NiV2O6 (space group P-1)
functional: r2SCAN+U
density: 4.36 g/cm³
energy above competing phases: 0 meV/atom

PdSbAs (space group P2_13, no. 198)
functional: r2SCAN+rVV10
density: 8.23 g/cm³
cohesive energy: 3.78 eV/atom
states at Fermi level: 0.24 per eV per atom

Al4Sc3Se (space group P4/mmm, no. 123)
functional: r2SCAN
density: 3.46 g/cm³
energy above competing phases: 83 meV/atom
cohesive energy: 4.40 eV/atom
states at Fermi level: 0.39 per eV per atom

In2MgP12N22 (space group Pm, no. 6)
functional: HSE06
density: 3.90 g/cm³
energy above competing phases: 68 meV/atom

Mg4RhCu6Si6 (space group Im-3m)
functional: PBEsol
density: 5.19 g/cm³
energy above competing phases: 84 meV/atom
states at Fermi level: 0.46 per eV per atom

HgTe2 (space group P3_221, no. 154)
functional: r2SCAN+rVV10
density: 7.84 g/cm³
energy above competing phases: 33 meV/atom
cohesive energy: 1.99 eV/atom

Ba6Rb12O (space group R-3, no. 148)
functional: r2SCAN
density: 2.02 g/cm³
energy above competing phases: 137 meV/atom
cohesive energy: 1.42 eV/atom
states at Fermi level: 0.80 per eV per atom

3R-copper indium oxide
functional: r2SCAN+rVV10
density: 6.45 g/cm³
energy above competing phases: 34 meV/atom
cohesive energy: 4.46 eV/atom